Computed values

Within r²SCAN + spin-orbit coupling, tetragonal BeCdSn$_{2}$As$_{4}$ (I$\bar{4}$2m) (remark: The undoped crystal's own electrons and holes change the coefficient by 10 μV/K or more up to 10¹⁹ per cm³ at 600 K and up to 10²⁰ at 900 K, and the second set's often at heavier doping and lower temperature too. Those values, of which some even have their sign reversed, hang on the gap, and on giving electrons and holes the same relaxation time. r2SCAN usually makes a gap too narrow. HSE06 gives these bands a gap of 0.60 eV) is found to have a 300 K conductivity-to-relaxation-time ratio (undoped) of 0.0094 ×10¹⁸ per Ω m s, a 600 K conductivity-to-relaxation-time ratio (undoped) of 0.36 ×10¹⁸ per Ω m s and a 900 K conductivity-to-relaxation-time ratio (undoped) of 1.6 ×10¹⁸ per Ω m s.

Within r²SCAN + spin-orbit coupling, hexagonal TlMo$_{3}$Te$_{3}$ (P6$_{3}$/m) (remark: The undoped crystal's own electrons and holes change the coefficient by 10 μV/K or more up to 10²⁰ per cm³ at 300 K, up to 10²⁰ at 600 K and up to 10²⁰ at 900 K, and the second set's often at heavier doping and lower temperature too. Those values, of which some even have their sign reversed, hang on the overlap, and on giving electrons and holes the same relaxation time. r2SCAN can close a real gap. HSE06 gives these bands no gap) is found to have a 300 K conductivity-to-relaxation-time ratio (undoped) of 42 ×10¹⁸ per Ω m s, a 600 K conductivity-to-relaxation-time ratio (undoped) of 45 ×10¹⁸ per Ω m s and a 900 K conductivity-to-relaxation-time ratio (undoped) of 46 ×10¹⁸ per Ω m s.

Within HSE06 + spin-orbit coupling, rhombohedral ordered Hf$_{0.75}$Zr$_{0.25}$S$_{2}$ (R$\bar{3}$m) is found to have a 900 K conductivity-to-relaxation-time ratio (undoped) of 0.00048 ×10¹⁸ per Ω m s.

orthorhombic Y$_{2}$RhSbO$_{7}$ (Imma) was studied in r²SCAN + spin-orbit coupling, where its 900 K conductivity-to-relaxation-time ratio (undoped) equals 0.0013 ×10¹⁸ per Ω m s.

trigonal NaNiIO$_{6}$ (P312) was studied in r²SCAN + spin-orbit coupling (remark: The holes are so heavy that they may hop rather than move in bands, which the calculation assumes), where its 900 K conductivity-to-relaxation-time ratio (undoped) equals 0.00027 ×10¹⁸ per Ω m s.

monoclinic CaP$_{2}$ (P2$_{1}$/c) was studied in HSE06 + spin-orbit coupling, where its 900 K conductivity-to-relaxation-time ratio (undoped) equals 0.00058 ×10¹⁸ per Ω m s.

Within r²SCAN + spin-orbit coupling, Li2Sb (P-62c) (remark: The undoped crystal's own electrons and holes change the coefficient by 10 μV/K or more up to 10²¹ per cm³ at 300 K, up to 10²¹ at 600 K and up to 10²¹ at 900 K, and the second set's often at heavier doping and lower temperature too. Those values, of which some even have their sign reversed, hang on the overlap, and on giving electrons and holes the same relaxation time. r2SCAN can close a real gap. HSE06 gives these bands no gap) is found to have a 300 K conductivity-to-relaxation-time ratio (undoped) of 170 ×10¹⁸ per Ω m s, a 600 K conductivity-to-relaxation-time ratio (undoped) of 170 ×10¹⁸ per Ω m s and a 900 K conductivity-to-relaxation-time ratio (undoped) of 180 ×10¹⁸ per Ω m s.

Within r²SCAN + spin-orbit coupling, germanium-I (remark: The undoped crystal's own electrons and holes change the coefficient by 10 μV/K or more up to 10¹⁹ per cm³ at 600 K and up to 10¹⁹ at 900 K, and the second set's often at heavier doping and lower temperature too. Those values, of which some even have their sign reversed, hang on the gap, and on giving electrons and holes the same relaxation time. r2SCAN usually makes a gap too narrow. HSE06 gives these bands a gap of 0.69 eV) is found to have a 300 K conductivity-to-relaxation-time ratio (undoped) of 0.0045 ×10¹⁸ per Ω m s, a 600 K conductivity-to-relaxation-time ratio (undoped) of 0.30 ×10¹⁸ per Ω m s and a 900 K conductivity-to-relaxation-time ratio (undoped) of 1.7 ×10¹⁸ per Ω m s.

Ag2GaBO4 (I-4) was studied in r²SCAN + spin-orbit coupling (remark: The undoped crystal's own electrons and holes change the coefficient by 10 μV/K or more up to 10¹⁸ per cm³ at 600 K and up to 10¹⁹ at 900 K, and the second set's often at heavier doping and lower temperature too. Those values, of which some even have their sign reversed, hang on the gap, and on giving electrons and holes the same relaxation time. r2SCAN usually makes a gap too narrow. HSE06 gives these bands a gap of 2.03 eV), where its a-axis electrical conductivity per relaxation time σ/τ of the undoped material at 600 K equals 0.0037 ×10¹⁸ per Ω m s, its a-axis electrical conductivity per relaxation time σ/τ of the undoped material at 900 K equals 0.11 ×10¹⁸ per Ω m s, its intrinsic σ/τ along c at 600 K equals 0.0033 ×10¹⁸ per Ω m s and its intrinsic σ/τ along c at 900 K equals 0.095 ×10¹⁸ per Ω m s.

rhombohedral As$_{2}$TeSe$_{2}$ (R3m) was studied in HSE06 + spin-orbit coupling, where its 600 K conductivity-to-relaxation-time ratio (undoped) equals 0.0097 ×10¹⁸ per Ω m s and its 900 K conductivity-to-relaxation-time ratio (undoped) equals 0.19 ×10¹⁸ per Ω m s.

tetragonal Ti$_{2}$GeO$_{6}$ (P4$_{2}$/mnm) was studied in r²SCAN + spin-orbit coupling, where its 900 K conductivity-to-relaxation-time ratio (undoped) equals 0.00013 ×10¹⁸ per Ω m s.

Within r²SCAN + spin-orbit coupling, orthorhombic Mg$_{3}$WN$_{3}$ (Cmcm) (remark: The undoped crystal's own electrons and holes change the coefficient by 10 μV/K or more up to 10²⁰ per cm³ at 300 K, up to 10²⁰ at 600 K and up to 10²¹ at 900 K, and the second set's often at heavier doping and lower temperature too. Those values, of which some even have their sign reversed, hang on the overlap, and on giving electrons and holes the same relaxation time. r2SCAN can close a real gap) is found to have an intrinsic σ/τ along c at 300 K of 310 ×10¹⁸ per Ω m s, an intrinsic σ/τ along c at 600 K of 320 ×10¹⁸ per Ω m s and an intrinsic σ/τ along c at 900 K of 320 ×10¹⁸ per Ω m s.

Zn3GaRhO6 (R3m) was studied in r²SCAN + spin-orbit coupling (remark: The undoped crystal's own electrons and holes change the coefficient by 10 μV/K or more up to 10¹⁸ per cm³ at 600 K and up to 10¹⁹ at 900 K, and the second set's often at heavier doping and lower temperature too. Those values, of which some even have their sign reversed, hang on the gap, and on giving electrons and holes the same relaxation time. r2SCAN usually makes a gap too narrow. HSE06 gives these bands a gap of 2.30 eV; The holes are so heavy that they may hop rather than move in bands, which the calculation assumes), where its 600 K conductivity-to-relaxation-time ratio (undoped) equals 0.0026 ×10¹⁸ per Ω m s and its 900 K conductivity-to-relaxation-time ratio (undoped) equals 0.062 ×10¹⁸ per Ω m s.

Within r²SCAN + spin-orbit coupling, Ti2Pt2InSb (I-42d) (remark: The undoped crystal's own electrons and holes change the coefficient by 10 μV/K or more up to 10¹⁸ per cm³ at 600 K and up to 10¹⁹ at 900 K, and the second set's often at heavier doping and lower temperature too. Those values hang on the gap, and on giving electrons and holes the same relaxation time) is found to have a 600 K conductivity-to-relaxation-time ratio (undoped) of 0.0034 ×10¹⁸ per Ω m s and a 900 K conductivity-to-relaxation-time ratio (undoped) of 0.088 ×10¹⁸ per Ω m s.

Within r²SCAN + spin-orbit coupling, MoAlB MAB phase (remark: The undoped crystal's own electrons and holes change the coefficient by 10 μV/K or more up to 10²¹ per cm³ at 300 K, up to 10²¹ at 600 K and up to 10²¹ at 900 K, and the second set's often at heavier doping and lower temperature too. Those values, of which some even have their sign reversed, hang on the overlap, and on giving electrons and holes the same relaxation time. r2SCAN can close a real gap. HSE06 gives these bands no gap) is found to have an intrinsic σ/τ along c at 300 K of 170 ×10¹⁸ per Ω m s, an intrinsic σ/τ along c at 600 K of 170 ×10¹⁸ per Ω m s and an intrinsic σ/τ along c at 900 K of 180 ×10¹⁸ per Ω m s.

orthorhombic BaAuSeF (Cmme) was studied in r²SCAN + spin-orbit coupling, where its 900 K conductivity-to-relaxation-time ratio (undoped) equals 8.1e-05 ×10¹⁸ per Ω m s.